[PBEsol+DMFT] BaMnZnF6 in P312: calculated bandgap = 6.13 eV